Task: estimate the r2SCAN+rVV10 result for the short-circuited Ir/o-Hf0.5Zr0.5O2/Ir heterostructure (polar Pca2_1 phase, all layers (111)-oriented) (6 cation planes thick, ordered alloy, fcc Ir strained to fit the film, abrupt single-domain model, polarization counted from cubic fluorite, with 1/2 O removed and 1/2 N added for each outermost cation at its top interface, polarized toward the top interface, at the interface that the polarization points toward) (remark: not checked against measurements).
Answer: distance from the film's outermost cations to the electrode's first plane 2.61 Å, buckling of the electrode's first plane 0.10 Å, Bader charge of the nearer half of the electrode -0.48 e/nm², mean Bader charge of the film's outermost N -1.25 e, mean Bader charge of the film's outermost O -1.28 e and greatest height of the film's N beyond its outermost cations 1.26 Å